{"formula": "Pb₃ZrTiSnO₉", "sg": "Cm, No. 8", "case": "(010) plane strained biaxially by -0.5%", "xc": "PET-OMAD-S (machine-learned potential)", "atomic volume [A^3/atom]": 13.5}
{"formula": "BeCdSnPbP₄", "sg": "I-4, No. 82", "xc": "PBEsol", "remark": "doubtful: the gap is so narrow that the bands may be crossed or inverted", "calculated min. direct gap [eV]": 0.115}